Simulation summary

[r2SCAN] WScBaRbO6 [F-43m, no. 216], (110) face: γ_surf = 1.11 J/m2
[r2SCAN] Al3Zn2CuO8 [R-3m, no. 166]: shear modulus μ = 100 GPa, Young's modulus E = 258 GPa
[r2SCAN] Cd2Ti3B4 [P-3m1, no. 164]: volume = 12.2 Å³ per atom
[r2SCAN] Al2CaSiN4 [P21, no. 4]: magnetic moment per atom = 0.00 Bohr magnetons per atom
[r2SCAN+rVV10] SnNaP [R3m, no. 160]: volume = 25.6 Å³ per atom
[r2SCAN] Ir5Cs2O10 [C2/m, no. 12]: formation energy = -0.94 eV atom⁻¹
[r2SCAN+rVV10] Bi2Cs4S [C2/m, no. 12]: formation energy = -0.78 eV atom⁻¹
[r2SCAN] TiFeN2 [Pmma, no. 51]: volume = 10.9 Å³ per atom